Simulation summary

Calculations on an F atom (bonded to C) of intact adsorbed CF on Ru(0001)-p(2×2)-O (θ = 1/4, hcp sites) (θ = 0.99 nm⁻²) with PBEsol ΔSCF on r2SCAN+rVV10 geometries (remark: not checked against measurements; at best metastable, as a reacted form is lower) yield a core-level F 1s binding-energy shift (relative to F bonded to H in gaseous HF, after adding the adsorbate-free surface's work function) of -3.25 eV. With r2SCAN ΔSCF, we obtain for a pair made of a La substitutional on Ca and a F self-interstitial in alpha-CaF₂ (charge 0, atom: F with 1 La at 2.42 Å, 8 F at 2.46 to 2.57 Å and 5 Ca at 2.67 to 2.80 Å, part of the defect) (remark: such values missed their lab check, which had only other elements) a core-level F 1s binding-energy shift (relative to the perfect crystal) of -1.32 eV, an initial-state part of the F 1s shift (relative to the perfect crystal) of -1.04 eV and a final-state (screening) part of the F 1s shift (relative to the perfect crystal) of -0.28 eV.